Simulation summary

According to HSE06+D3(BJ), C6H2I4 (space group P21/c) (remark: doubtful) has an average electron effective mass of 1.13 m_0.

At the MS2 level, K2SrCdSb2 (space group P-4m2) shows an average electron effective mass of 0.12 m_0.

According to rev-vdW-DF2, HfZr2S3Se3 (space group R3) (-1.5% uniaxial strain along [11-20]) (remark: doubtful) has an average electron effective mass of 0.48 m_0.

At the r2SCAN+rVV10 level, titanium disulfide (space group P63mc) (remark: doubtful: the gap is so narrow that the bands may be inverted) shows an average electron effective mass of 0.80 m_0. When TiS2 (C6, P-3m1) is measured, the electron mass is 1.5 m_e (single crystal, 9e+20 carriers per cm³, 298 K, n-type, Ti-rich).

At the DFT-PBEsol level, keatite (silica) (space group P43212) (+0.75% uniaxial strain along [001]) shows an average electron effective mass of 0.54 m_0. When SiO2 (amorphous) is measured, the electron mass is 0.5 m_e (film, tunnelling effective mass, thermally grown thin oxide, Fowler-Nordheim tunnelling).

According to DFT-r2SCAN, LaGeO2Br (space group I4mm) has an average electron effective mass of 0.65 m_0.

According to DFT-r2SCAN, LiLa2CuO2S2 (space group P-4m2) (remark: doubtful) has an average electron effective mass of 0.65 m_0.

According to rev-vdW-DF2, hexabromodisilane (space group R-3) (remark: doubtful: two programs disagree under rev-vdW-DF2) has an average electron effective mass of 0.97 m_0.

According to DFT-r2SCAN, LaAlTiO5 (space group C2/c) (remark: doubtful) has an average electron effective mass of 3.75 m_0.

At the PBEsol+D3 level, SO2 (space group Aea2) (at 1 GPa) shows an average electron effective mass of 1.61 m_0.

At the DFT-PBEsol level, strontium nickelate (space group P63mc) (-1.5% biaxial strain in the (11-20) plane) (remark: doubtful) shows an average electron effective mass of 1.35 m_0.

According to DFT-r2SCAN, NaCuCdS2 (space group P3m1) has an average electron effective mass of 0.17 m_0.

According to DFT (LDA), C26H8Br2F14N2O4 (space group P-1) (at 1 GPa) has an average electron effective mass of 2.25 m_0.

According to DFT (LDA), thiourea (space group P21/c) (remark: doubtful) has an average electron effective mass of 0.78 m_0.

According to DFT-PBEsol, Mg2AgCl5 (space group Cmcm) has an average electron effective mass of 0.42 m_0.

According to HSE06+D3, alpha-carbon tetrafluoride (space group C2/c) (at 2 GPa) has an average electron effective mass of 0.64 m_0.